Calculated properties

Calculations on ordered Hf3Sn0.5Si0.5 [Pm-3, No. 200] (cell parameters taken from Hf6WSi) with DFT-LDA yield a density of states N(E) averaged over approximately E_F ± 0.2 eV of 1.107 states/eV per atom.

Calculations on Al2PtHf6 [P-62m, No. 189] (uniaxially strained by +0.8% along [1-100]) with rev-vdW-DF2 yield a density of states N(E) averaged over approximately E_F ± 0.2 eV of 0.883 states/eV per atom.

With GGA-PBEsol, we obtain for CuPdPtFe [F-43m, No. 216] a density of states N(E) averaged over approximately E_F ± 0.2 eV of 0.680 states/eV per atom, a Fermi-surface average of v_F of 3.289 10⁵ m/s, a spin polarization ratio near the Fermi energy of -70.11 % and a maximum atom-resolved spin moment of 3.200 μ_B.

Calculations on Ni3Nb4 [P6/mmm, No. 191] (cell parameters taken from Nb4Au3) with GGA-PBEsol yield a density of states N(E) averaged over approximately E_F ± 0.2 eV of 1.293 states/eV per atom, an isotropic shear modulus μ (Hill approximation) of 62.16 GPa, a Hill-averaged Young's modulus of 147.8 GPa, a single-crystal elastic constant C11 of 156.1 GPa, a single-crystal elastic constant C12 of 25.43 GPa and a single-crystal elastic constant C13 of 33.84 GPa.

Calculations on GaNb3N [Cmcm, No. 63] ((001) plane strained biaxially by +1.6%, remaining dimensions unchanged) with r²SCAN yield a density of states N(E) averaged over approximately E_F ± 0.2 eV of 0.476 states/eV per atom, an energy relative to the unstrained structure of 10.76 meV/atom and an average in-plane stress (tensile positive) of 7.147 GPa.

With BLYP, we obtain for CoScBaO6 [P312, No. 149] a density of states N(E) averaged over approximately E_F ± 0.2 eV of 0.639 states/eV per atom, a spin polarization ratio near the Fermi energy of -99.93 % and a maximum atom-resolved spin moment of 1.430 μ_B.

Calculations on Bi2FeZr3Hf3 [P-62m, No. 189] with r²SCAN yield a density of states N(E) averaged over approximately E_F ± 0.2 eV of 0.885 states/eV per atom.

With r2SCAN+D3(BJ), we obtain for GaIn2Te2S [P4mm, No. 99] (1 GPa) a density of states N(E) averaged over approximately E_F ± 0.2 eV of 0.360 states/eV per atom.

With DFT-LDA, we obtain for Bi2Ti2Sr2OF2 [I4/mmm, No. 139] a density of states N(E) averaged over approximately E_F ± 0.2 eV of 0.398 states/eV per atom.

Calculations on NiTi7 [I4/mmm, No. 139] with HSE yield a density of states N(E) averaged over approximately E_F ± 0.2 eV of 0.880 states/eV per atom.

With HSE, we obtain for Al4NiPt2 [R-3m, No. 166] a density of states N(E) averaged over approximately E_F ± 0.2 eV of 0.313 states/eV per atom.

With OFR2, we obtain for La4GeTeSe2 [I4/mmm] a density of states N(E) averaged over approximately E_F ± 0.2 eV of 0.422 states/eV per atom.

With LDA (VWN), we obtain for Al6Cu [C2/m, No. 12] (15 GPa) a density of states N(E) averaged over approximately E_F ± 0.2 eV of 0.306 states/eV per atom.

With AM05, we obtain for In4NAs3 [Pmm2] a density of states N(E) averaged over approximately E_F ± 0.2 eV of 0.041 states/eV per atom.

With r²SCAN, we obtain for Co5MoWNb [Amm2, No. 38] a density of states N(E) averaged over approximately E_F ± 0.2 eV of 0.805 states/eV per atom, a spin polarization ratio near the Fermi energy of 4.03 % and a maximum atom-resolved spin moment of 1.400 μ_B.

With rSCAN, we obtain for InAuNi2 [P4/mmm, No. 123] a density of states N(E) averaged over approximately E_F ± 0.2 eV of 0.294 states/eV per atom and a Fermi-surface average of v_F of 4.234 10⁵ m/s.